| crystal | case | functional | remark | result |
|---|---|---|---|---|
| OH-terminated 4H-SiC(0001) (one OH per surface Si atom) | band of the bend of OH bonded to Mo and Si (the higher in wavenumber of 2 such; one mode per cell) at the reacting site after the step O-H* + MoO2Cl2 → O-MoO2Cl* + HCl, 1.0 nm² cell | r²SCAN+rVV10 | an idealized termination; the product may have lower forms | harmonic normal-mode frequency 1076 cm^-1 |
| gaseous Ru(OH)Cl3 | - | PW6B95-D3(BJ)//ωB97X-D3(BJ) | - | spin-splitting energy E(S = 1) − E(S = 0) 27.4 kJ mol⁻¹ |